At the r²SCAN+rVV10 level, the band of the symmetric Si-O stretch of O bonded to C and Si (mixed with the symmetric Si-O stretch of O bonded to two Si; motion of the slab's own bonds; one mode per cell) at the reacting site after the step O-H* + Si(nPr)(OMe)3 → O-Si(OMe)3* + C3H8 on a-SiO2 surface at a coverage of 4.1 OH/nm² (lateral cell size 1.5 nm²) (remark: one small patch, and a learned potential made the glass; the product may have lower forms; less sure, as it couples to atoms that were held) shows a portion of the band attributable to the stated motion of 43 %.
At the BEEF-vdW on rev-vdW-DF2 geometries level, an ordered monolayer of the phosphonic acid C6H7O3P (R-PO(OH)2 → RPO3H* + ½ H2, R = phenyl) on bare Ni(111) (3.21 molecules per nm², 1 per cell) (remark: this kind of calculation missed its lab check; such changes were mostly too negative) shows a ΔWF upon coating of -1.46 eV.